First-principles data

[r2SCAN meta-GGA] Ru₃Ba₂O₈ (space group C2/m), biaxially strained by -2.4% in the (001) plane: cell length a = 11.56 Å, lattice constant b = 6.199 Å, lattice constant c = 5.573 Å, volumetric mass density = 6.229 g/cm3, mean nearest-neighbour (NN) spacing = 2.062 Å, shortest O–X distance (X in the first shell) = 1.941 Å
[GFN1-xTB (tight binding)] Ir7Sn (space group Fm-3m): cell volume per atom = 14.9 A^3/atom
[r2SCAN meta-GGA] Pd₃Se₄ (space group C2/m): cell length a = 12.85 Å, lattice constant b = 3.836 Å, lattice constant c = 6.396 Å, volumetric mass density = 7.643 g/cm3, mean nearest-neighbour (NN) spacing = 2.548 Å, β angle of the conventional unit cell = 118.9 degrees
[r²SCAN+rVV10] CoRu5Sn6 (space group C2/m): net spin moment = 0.39 μB/atom
[r2SCAN meta-GGA] AuAlSnSe4 (space group C2), I-4 order: absorption edge at α = 10 μm⁻¹ = 1.546 eV, spectral reflectance at 589 nm = 24.31 %, optical constant n at 589 nm = 2.776, Im(ñ) at 589 nm = 0.642, optical constant n at 193 nm = 2.040, Im(ñ) at 193 nm = 1.763
[MACE-MPA-0 (machine-learned potential)] Au₄NbMg₃ (space group P4/mmm) (remark: without LO-TO splitting): top zone-centre optical mode = 252 cm-1
[MACE-MPA-0 (machine-learned potential)] Mg₄PbSSe₄ (space group R3m): frequency of the lowest Γ-point optical mode (negative values denote imaginary frequencies) = 43.71 cm-1
[r2SCAN meta-GGA] Cr₂InNaO₈ (space group C2/m): cell volume per atom = 14.3 A^3/atom